Formula; Case; Functional; Remark; Result
amorphous SiO2 with 4.1 OH per nm²; "Ge atom (in Cl2Ge; bonded to 2 Cl, and to 2 O of the surface) of the adsorbed product of the step O-H* + O-GeCl3* → (O)2GeCl2* + HCl (earlier: GeCl4 binds at O-H and loses Cl as HCl), coverage 0.69 per nm²"; PBEsol ΔSCF on r²SCAN+rVV10 geometries; "not checked against measurements; one small patch, and a learned potential made the glass; the surface is metastable, as it has a lower form; a 3p hole stands in for the 3d one; the product may have lower forms"; XPS chemical shift of Ge 3d5/2 vs. Ge bonded to 4 Cl in GeCl4(g) -0.86 eV
a shorted capacitor of polar (Pca21) Hf0.5Zr0.5O2 (111) between Ru(0001) electrodes; 6 cation planes thick, ordered alloy, hcp Ru strained to fit the film, abrupt single-domain model, polarization counted from cubic fluorite, with Sr in place of all the outermost cations and 1 O removed for each outermost cation at its top interface, polarized toward the top interface; TASK on r²SCAN+rVV10 geometries; "the same calculation in HSE06 missed its lab check; rough, as the potential in the film isn't linear"; "n-type Schottky barrier with polarisation pointing away from the interface 1.98 eV; conduction-band offset from the electrode Fermi level (P toward the interface) 3.05 eV; Φp (P pointing away from the interface) 3.42 eV; p-type SBH (polarization into the interface) 2.34 eV"